Crystal; Case; Method; Remark; Result
Si–O bond cleavage in SiF3-OSiH3 (a cluster model of SiO2) by HF2⁻ in aqueous solution; with 6 extra explicit water molecules and 1 M etchant, via an associative route; r2SCAN-D4/SMD//B3LYP-D4; this method missed its lab check; "activation free energy at 25 °C (largest rise from the reactants or any earlier minimum) 31.5 kJ mol⁻¹; log10 of the pseudo-first-order Eyring rate constant per bond in s⁻¹ at 25 °C and 1 mol/L etchant 7.3"
Si-Br hydrolysis of Si(SiH3)3-Br by H2O (halogen-etched Si cluster model, aqueous); 1 extra explicit H2O, pure water, associative mechanism; LC-ωPBE-D3(BJ)/SMD//B3LYP-D4; "this method missed its lab check; rough, as its top isn't a saddle"; "activation free energy at 25 °C (largest rise from the reactants or any earlier minimum) 71.3 kJ mol⁻¹; log10 of the per-bond transition state theory rate in s⁻¹ at 25 °C in pure H2O 0.3"
Si-H bond of Si(SiH3)2(OH)-H, a model cluster for silicon, oxidized by aqueous H2O2 in the presence of F⁻; nonconcerted oxidation, 3 additional explicit H₂O, 1 M preformed etchant complex; ωB97M-V/C-PCM//B3LYP-D4; this method missed its lab check; "activation free energy at 25 °C (largest rise from the reactants or any earlier minimum) 90.2 kJ mol⁻¹; log10 of the Eyring rate constant per bond (s⁻¹) at 25 °C and 1 M preassociated etchant -3.0"
the aqueous cleavage of the Ga-As bond of Ga(OH)2(H2O)-AsH2 (a cluster model of GaAs) by HCl; 3 further explicit waters, etchant at 1 mol/L, its parts already together, a path on which the metal first binds the new group; ωB97M-V/SMD//B3LYP-D4; "this method missed its lab check; the metal has fewer neighbors than in many solids, so may react far more easily than its film; the metal may hold too few waters; ωB97M-V's barriers on metals are below measured ones"; "activation free energy at 25 °C (largest rise from the reactants or any earlier minimum) 81.2 kJ mol⁻¹; log10 of the Eyring rate constant per bond (s⁻¹) at 25 °C and 1 M preassociated etchant -1.4"
attack of aqueous F⁻, accompanied by NH4⁺, that breaks the Si–Si bond of the Si cluster model Si(SiH3)3-SiH3; 3 additional explicit water molecules, 1 M preassociated etchant, direct pathway without adduct formation; PBE0-D3(BJ)/SMD//B3LYP-D4; this method missed its lab check; "activation free energy at 25 °C (largest rise from the reactants or any earlier minimum) 143.9 kJ mol⁻¹; log10 of the Eyring rate constant per bond (s⁻¹) at 25 °C and 1 M preassociated etchant -12.4"
the aqueous cleavage of the Si-N bond of Si(NH2)3-N(CH3)SiH3 (a cluster model of SiCN) by H3PO4; 3 further explicit waters, etchant at 1 mol/L, associative path; ωB97M-V/C-PCM//B3LYP-D4; "this method missed its lab check; probably overstates the barrier, as another protonated group would leave first; ωB97M-V's Si-N barriers are far below those from measured etch rates"; Gibbs energy of activation at 25 °C taken as the largest increase from the reactants or any preceding minimum on or off the reaction path 62.4 kJ mol⁻¹
wet-etch reaction in which aqueous HF2⁻ breaks the Si-Si bond of silicon modeled as a Si(OH)3-SiH2F cluster; with 3 extra explicit water molecules and 1 M etchant, via an associative route; ωB97M-V/SMD//B3LYP-D4; this method missed its lab check; "activation free energy at 25 °C (largest rise from the reactants or any earlier minimum) 54.7 kJ mol⁻¹; log10 of the pseudo-first-order Eyring rate constant per bond in s⁻¹ at 25 °C and 1 mol/L etchant 3.2; log10 k_Eyring (second order, per bond, k in L mol⁻¹ s⁻¹, dilute limit, 25 °C) 3.2"
the aqueous cleavage of the Ti-O bond of TiF3-OTi(OH)3 (a cluster model of TiO2) by F⁻; 3 further explicit waters, etchant at 1 mol/L, a path on which the metal first binds the new group; ωB97M-V/SMD//B3LYP-D4; "this method missed its lab check; the metal has fewer neighbors than in many solids, so may react far more easily than its film; the metal may hold too few waters; ωB97M-V's barriers on metals are below measured ones; forms with a further bridge, which can be much lower, were left out"; "activation free energy at 25 °C (largest rise from the reactants or any earlier minimum) 60.6 kJ mol⁻¹; log10 of the pseudo-first-order Eyring rate constant per bond in s⁻¹ at 25 °C and 1 mol/L etchant 2.2"
oxidation of the Si-H bond of Si(SiH3)2(OH)-H by peracetic acid in HF-containing aqueous solution, Si(SiH3)2(OH)-H modelling Si; nonconcerted oxidation, 3 additional explicit H₂O, 1 M preformed etchant complex; r2SCAN-D4/SMD//B3LYP-D4; this method missed its lab check; "activation free energy at 25 °C (largest rise from the reactants or any earlier minimum) 58.2 kJ mol⁻¹; log10 of the Eyring rate constant per bond (s⁻¹) at 25 °C and 1 M preassociated etchant 2.6"
oxidation of the Si-Si bond of cluster-model SiGe, SiF3-Si(GeH3)3, by the HO2⁻ ion in water; 3 additional explicit water molecules, 1 M etchant, stepwise oxidation; r2SCAN-D4/SMD//B3LYP-D4; "this method missed its lab check; another path, with a much lower barrier, may be taken instead"; "activation free energy at 25 °C (largest rise from the reactants or any earlier minimum) 27.1 kJ mol⁻¹; log10 of the pseudo-first-order Eyring rate constant per bond in s⁻¹ at 25 °C and 1 mol/L etchant 8.0"
cleavage of the Si–C bond of Si(OSiH3)(OH)2–CH3, a molecular model of a low-κ organosilicate dielectric, by a pair of HF molecules in water; with 3 extra waters treated explicitly, 1 mol L⁻¹ preassembled etchant, via an associative path other than the lowest path identified; PBE0-D3(BJ)/SMD//B3LYP-D4; this method missed its lab check; activation free energy at 25 °C (largest rise from the reactants or any earlier minimum) 170.3 kJ mol⁻¹
H3PO4-induced splitting of MoO2(OH)-OMoO2OH (MoO3 model cluster) at its Mo–O bond under aqueous conditions; explicit solvation by 3 further H2O, 1 mol dm⁻³ etchant, mechanism in which the metal first coordinates the new ligand; ωB97M-V/SMD//B3LYP-D4; "this method missed its lab check; the metal has fewer neighbors than in many solids, so may react far more easily than its film; the metal may hold too few waters; ωB97M-V's barriers on metals are below measured ones; forms with a further bridge, which can be much lower, were left out"; "activation free energy at 25 °C (largest rise from the reactants or any earlier minimum) 35.7 kJ mol⁻¹; log10 of the pseudo-first-order Eyring rate constant per bond in s⁻¹ at 25 °C and 1 mol/L etchant 6.5"
the aqueous cleavage of the Si-O bond of Si(OH)2-O in the ring Si(OH)2O(SiH2O) (a cluster model of strained SiO2) by water (helped by NH3); 3 further explicit waters, etchant at 1 mol/L, an alternative to the lowest path found, associative path; r2SCAN-D4/SMD//B3LYP-D4; this method missed its lab check; activation free energy at 25 °C (largest rise from the reactants or any earlier minimum) 14.7 kJ mol⁻¹
In–As bond cleavage in In(OH)2(H2O)-AsH2 (a cluster model of InAs) by OH⁻ in aqueous solution; hydrolytic pathway, 1 M etchant, 2 added explicit waters; ωB97M-V/C-PCM//B3LYP-D4; "this method missed its lab check; the metal has fewer neighbors than in many solids, so may react far more easily than its film; the metal may hold too few waters; ωB97M-V's barriers on metals are below measured ones"; "activation free energy at 25 °C (largest rise from the reactants or any earlier minimum) 110.0 kJ mol⁻¹; log10 of the pseudo-first-order Eyring rate constant per bond in s⁻¹ at 25 °C and 1 mol/L etchant -6.5"
aqueous cleavage of the Si-O bond of Si-OH at a bridgehead of the cage Si(OSiH2O)3SiH (a cluster model of SiO2) by water (helped by H3PO4); microsolvated by 3 extra waters, 1 mol/L etchant, associative route, not the most favorable path found; ωB97M-V/C-PCM//B3LYP-D4; this method missed its lab check; activation free energy at 25 °C (largest rise from the reactants or any earlier minimum) 92.6 kJ mol⁻¹
HF-induced splitting of Ge(SiH3)(OH)2-SiH3 (SiGe model cluster) at its Ge–Si bond under aqueous conditions; no additional explicit H2O molecules, 1 mol/L etchant, direct route without an adduct; PBE0-D3(BJ)/SMD//B3LYP-D4; "this method missed its lab check; ωB97M-V's barriers for Ge and SiGe are far above those from measured etch rates"; "activation free energy at 25 °C (largest rise from the reactants or any earlier minimum) 177.0 kJ mol⁻¹; log10 of the pseudo-first-order Eyring rate constant per bond in s⁻¹ at 25 °C and 1 mol/L etchant -18.2"
Si-H bond breaking of Si(GeH3)3-H, modeling SiGe, by water with the help of H3PO4 in aqueous medium; explicit solvation by 3 extra waters, 1 molar etchant, direct channel, not via an adduct; PBE0-D3(BJ)/SMD//B3LYP-D4; this method missed its lab check; "activation free energy at 25 °C (largest rise from the reactants or any earlier minimum) 140.0 kJ mol⁻¹; log10 of the pseudo-first-order Eyring rate constant per bond in s⁻¹ at 25 °C and 1 mol/L etchant -11.7"
wet-etch reaction in which aqueous OH⁻ breaks the Si-Si bond of silicon modeled as a SiH(SiH3)2-SiH3 cluster; with 2 extra explicit water molecules and 1 M etchant, via an associative route; DLPNO-CCSD(T)/CBS//B3LYP-D4 plus ωB97M-V/SMD solvation; this method missed its lab check; "activation free energy at 25 °C (largest rise from the reactants or any earlier minimum) 54.5 kJ mol⁻¹; log10 of the pseudo-first-order Eyring rate constant per bond in s⁻¹ at 25 °C and 1 mol/L etchant 3.2"
the aqueous cleavage of the Si-Si bond of SiH(OSiH3)(SiH3)-SiH3 (a cluster model of silicon's native oxide) by acid hydrolysis with H3O⁺; 3 further explicit waters, etchant at 1 mol/L, an alternative to the lowest path found, associative path; ωB97M-V/C-PCM//B3LYP-D4; "this method missed its lab check; probably too high, as the hydronium must stay beside the bond"; activation free energy at 25 °C (largest rise from the reactants or any earlier minimum) 211.5 kJ mol⁻¹
the aqueous cleavage of the Si-O bond of SiF3-OSi(OH)3 (a cluster model of SiO2) by water (helped by HF); 3 further explicit waters, etchant at 1 mol/L, associative path; ωB97M-V/SMD//B3LYP-D4; "this method missed its lab check; another of the molecules may react from a side branch more easily"; "activation free energy at 25 °C (largest rise from the reactants or any earlier minimum) 36.6 kJ mol⁻¹; log10 of the pseudo-first-order Eyring rate constant per bond in s⁻¹ at 25 °C and 1 mol/L etchant 6.4"
oxidation of the Ge-Ge bond of cluster-model germanium, GeH(GeH3)(OH)-GeH3, by H2O2 with added F⁻ in water; 3 extra explicit H2O, preassociated etchant at 1 mol/L, concerted oxidation; ωB97M-V/C-PCM//B3LYP-D4; "this method missed its lab check; ωB97M-V's barriers for Ge and SiGe are far above those from measured etch rates"; "activation free energy at 25 °C (largest rise from the reactants or any earlier minimum) 141.0 kJ mol⁻¹; log10 of the Eyring rate constant per bond (s⁻¹) at 25 °C and 1 M preassociated etchant -11.9"
hydrolysis of the Zr–O bond in the ZrO2 cluster model Zr(OH)3-OZr(OH)3 by H2O in aqueous solution; hydrolytic cleavage in neat water with 3 additional explicit waters; PBE0-D3(BJ)/SMD//B3LYP-D4; "this method missed its lab check; the metal has fewer neighbors than in many solids, so may react far more easily than its film; the metal may hold too few waters; ωB97M-V's barriers on metals are below measured ones; forms with a further bridge, which can be much lower, were left out"; "activation free energy at 25 °C (largest rise from the reactants or any earlier minimum) 45.8 kJ mol⁻¹; log10 of the per-bond transition state theory rate in s⁻¹ at 25 °C in pure H2O 4.8"
the aqueous cleavage of the Si-O bond of Si(OH)2F-OH by two HF; 3 further explicit waters, etchant at 1 mol/L, its parts already together, an alternative to the lowest path found, associative path; DLPNO-CCSD(T)/CBS//B3LYP-D4 plus ωB97M-V/SMD solvation; this method missed its lab check; activation free energy at 25 °C (largest rise from the reactants or any earlier minimum) 55.2 kJ mol⁻¹
Ge–Si bond cleavage in GeH2(SiH3)-SiH3 (a cluster model of SiGe) by OH⁻ in aqueous solution; no additional explicit H2O molecules, 1 mol/L etchant, direct route without an adduct; LC-ωPBE-D3(BJ)/SMD//B3LYP-D4; "this method missed its lab check; with so few waters the barrier may be far off; ωB97M-V's barriers for Ge and SiGe are far above those from measured etch rates"; "activation free energy at 25 °C (largest rise from the reactants or any earlier minimum) 86.6 kJ mol⁻¹; log10 of the pseudo-first-order Eyring rate constant per bond in s⁻¹ at 25 °C and 1 mol/L etchant -2.4"
Si–Si oxidation reaction between the ClO⁻ anion and the SiH(SiH3)F–SiH3 molecular cluster model of silicon in water; 3 additional explicit water molecules, 1 M etchant, stepwise oxidation; LC-ωPBE-D3(BJ)/SMD//B3LYP-D4; "this method missed its lab check; only the oxidant's O transfer was searched, and its Cl transfer may be much faster"; "activation free energy at 25 °C (largest rise from the reactants or any earlier minimum) 59.6 kJ mol⁻¹; log10 of the pseudo-first-order Eyring rate constant per bond in s⁻¹ at 25 °C and 1 mol/L etchant 2.4"
H2O2-mediated Zr–O bond scission in the ZrO2 model cluster Zr(OH)3-OZr(OH)3 in water without cleavage of the etchant's O–O bond; explicit solvation by 3 further H2O, 1 mol dm⁻³ etchant, mechanism in which the metal first coordinates the new ligand; ωB97M-V/C-PCM//B3LYP-D4; "this method missed its lab check; the metal has fewer neighbors than in many solids, so may react far more easily than its film; the metal may hold too few waters; ωB97M-V's barriers on metals are below measured ones; forms with a further bridge, which can be much lower, were left out"; "activation free energy at 25 °C (largest rise from the reactants or any earlier minimum) 55.0 kJ mol⁻¹; log10 of the pseudo-first-order Eyring rate constant per bond in s⁻¹ at 25 °C and 1 mol/L etchant 3.2"
the aqueous cleavage of the Si-O bond of Si(OSi(OH)3)2(OH)-OSi(OH)3 (a cluster model of SiO2) by water (helped by H3PO4); 3 further explicit waters, etchant at 1 mol/L, an alternative to the lowest path found, associative path; ωB97M-V/SMD//B3LYP-D4; this method missed its lab check; activation free energy at 25 °C (largest rise from the reactants or any earlier minimum) 87.1 kJ mol⁻¹
the aqueous cleavage of the Si-O bond of Si(OH)3-OSi(OH)2F (a cluster model of SiO2) by HF2⁻; 3 further explicit waters, etchant at 1 mol/L, associative path; PBE0-D3(BJ)/SMD//B3LYP-D4; this method missed its lab check; "activation free energy at 25 °C (largest rise from the reactants or any earlier minimum) 55.5 kJ mol⁻¹; log10 of the pseudo-first-order Eyring rate constant per bond in s⁻¹ at 25 °C and 1 mol/L etchant 3.1"
HF-induced splitting of TaO(OH)2-OTaO(OH)2 (Ta2O5 model cluster) at its Ta–O bond under aqueous conditions; explicit solvation by 6 further H2O, 1 mol dm⁻³ etchant, mechanism in which the metal first coordinates the new ligand; ωB97M-V/C-PCM//B3LYP-D4; "this method missed its lab check; the metal has fewer neighbors than in many solids, so may react far more easily than its film; the metal may hold too few waters; ωB97M-V's barriers on metals are below measured ones; forms with a further bridge, which can be much lower, were left out"; "activation free energy at 25 °C (largest rise from the reactants or any earlier minimum) 76.1 kJ mol⁻¹; log10 of the pseudo-first-order Eyring rate constant per bond in s⁻¹ at 25 °C and 1 mol/L etchant -0.5"
aqueous cleavage of the Ge-Si bond of Ge(OH)-Si at a corner of a ten-atom cage cut from silicon and capped with H, as on a (111) face, with Si elsewhere (a cluster model of SiGe) by F⁻; explicit solvation by 3 extra waters, 1 molar etchant, direct channel, not via an adduct; ωB97M-V/C-PCM//B3LYP-D4; "this method missed its lab check; ωB97M-V's barriers for Ge and SiGe are far above those from measured etch rates"; "activation free energy at 25 °C (largest rise from the reactants or any earlier minimum) 145.4 kJ mol⁻¹; log10 of the pseudo-first-order Eyring rate constant per bond in s⁻¹ at 25 °C and 1 mol/L etchant -12.7"
HCl-induced splitting of TaO(OH)2-OTaO(OH)2 (Ta2O5 model cluster) at its Ta–O bond under aqueous conditions; reactants plus 3 explicit H2O, preformed etchant complex conc. 1 M, incoming group attaches to the metal first; r2SCAN-D4/SMD//B3LYP-D4; "this method missed its lab check; rough, as its top isn't a saddle; the metal has fewer neighbors than in many solids, so may react far more easily than its film; the metal may hold too few waters; ωB97M-V's barriers on metals are below measured ones; forms with a further bridge, which can be much lower, were left out"; "Gibbs energy of activation at 25 °C taken as the largest increase from the reactants or any preceding minimum on or off the reaction path 61.4 kJ mol⁻¹; log10 of the Eyring rate constant per bond (s⁻¹) at 25 °C and 1 M preassociated etchant 2.0"
H3PO4-induced splitting of Si(OSiH3)2(OCH3)-OSiH3 (SiO2 model cluster) at its Si–O bond under aqueous conditions; microsolvated by 3 additional waters, etchant at 1 mol L⁻¹, second alternative to the lowest-energy path found, associative mechanism; ωB97M-V/SMD//B3LYP-D4; this method missed its lab check; activation free energy at 25 °C (largest rise from the reactants or any earlier minimum) 79.8 kJ mol⁻¹